{"formula": "pristine Cu(110)", "case": "surface Cu atom (bonded to 7 Cu, and to C of the adsorbate; 0.1 Å above the adsorbate-free surface's top heavy atom; one of 2 alike) beside the adsorbed product of the step ZnEt2 → ZnEt* + Et*, θ = 0.93 nm⁻²", "xc": "r²SCAN+rVV10", "remark": "the product may have lower forms", "shortest Cu–Cu bond length [angstrom]": 2.42, "maximum Cu–Cu bond length [angstrom]": 2.56, "Cu–C bond length to the adsorbate [angstrom]": 2.13}